Calculated properties

monoclinic hafnium(IV) oxide (P2_1/c, no. 14), pair made of a titanium atom occupying a hafnium lattice site and a barium atom occupying a hafnium lattice site | PBE0 (remark: the host may rearrange around Ba_Hf–Ti_Hf(0); the host may rearrange around Ba_Hf(0)) | binding energy (positive if they attract) (Ba_Hf(0) + Ti_Hf(0) → Ba_Hf–Ti_Hf(0)) 1.06 eV
Ba3Rh4Ge4 (I-43m, no. 217), neutral vacancy on the barium sublattice, at the Ba-rich extreme | DFT (r2SCAN) | formation energy 2.17 eV
Cd0.375Mg0.625GeAs2 (I-42d, no. 122), chemically disordered alloy | r2SCAN+rVV10 | formation energy -0.27 eV per atom
chalcopyrite ZnSiP2 (I-42d), Si on Zn's site | r2SCAN with HSE06 band edges | unpaired electrons (charge +2) 0.00 | unpaired electrons (charge +1) 1 | unpaired electrons (charge 0) 0.00
PbB4O7 (lead tetraborate) (Pmn2_1, no. 31), bismuth atom occupying a lead lattice site | r2SCAN with HSE06 band edges (remark: further charges may be stable) | emission width at 300 K (hole capture at charge 0) 0.72 eV
AgAlSiSe4 (I-4, no. 82), selenium-on-silicon antisite defect | r2SCAN+rVV10 with HSE06 band edges (remark: further charges may be stable) | transition level above valence band (0/-1) 1.64 eV | transition level below conduction band (0/-1) 1.30 eV | transition level above valence band (-1/-2) 2.12 eV | transition level below conduction band (-1/-2) 0.81 eV | transition level above valence band (-2/-3) 2.88 eV | transition level below conduction band (-2/-3) 0.05 eV
clinopyroxene MgGeO3 (C2/c), interstitial H | r2SCAN with HSE06 band edges | unpaired electrons (charge +1) 0.00 | unpaired electrons (charge 0) 1 | unpaired electrons (charge -1) 0.00
Li2Ti6O13 (C2/m), (110) surface, ending in O over O and TiO, from the bulk band edges | DFT (r2SCAN) | ionization energy 7.32 eV
Mg2C3 (dimagnesium tricarbide) (Pnnm, no. 58), aluminum atom occupying a carbon lattice site, under growth conditions most conducive to the defect, on the 2a site at (0, 0, 0) | r2SCAN with HSE06 band edges (remark: further charges may be stable) | formation energy with Fermi level in mid gap 4.21 eV
SrMg2P2(10-12) (P-3m1, no. 164), a half-occupied layer of Sr termination above Mg, from the bulk band edges | DFT (r2SCAN) | ionization energy 3.48 eV
SrAgP (P63/mmc), Sr on Ag's site | r2SCAN with HSE06 band edges | transition level above valence band (+1/0) 0.89 eV | transition level below conduction band (+1/0) 0.00 eV
ordered crystalline indium gallium zinc oxide, diffusion of interstitial hydrogen, +1 charge state | DFT (r2SCAN) | migration barrier (along [0 1 0]) 0.38 eV | upper bound on the migration barrier (within the (0 0 1) plane) 0.55 eV | upper bound on the migration barrier (in all three dimensions) 1.38 eV